DFT results

Task: estimate the HSE06 result for N on B's site next to a vacancy of B in h-BN (P63/mmc) (at the measured lattice, charge +1, spin 1, about C2v symmetry, nucleus: B with 3 N at 1.43 to 1.46 Å, 2.37 Å from the atom with the most spin, mean of 2 alike).
Answer: C$_Q$(¹¹B) 3.43 MHz, asymmetry parameter of the electric-field-gradient (EFG) tensor 0.32, ∫(ρ↑ − ρ↓) dV over the atom's Voronoi cell 0.040 electrons, s-projected spin magnetization within the atom's PAW sphere 0.001 electrons and spin-up minus spin-down p occupation in the atom's PAW sphere 0.022 electrons